DFT results

Task: estimate the r²SCAN result for La2VWN4 (Pmma, no. 51) ((2+2) SL).
Answer: average distance from V to its 4 nearest neighbors 1.979 angstrom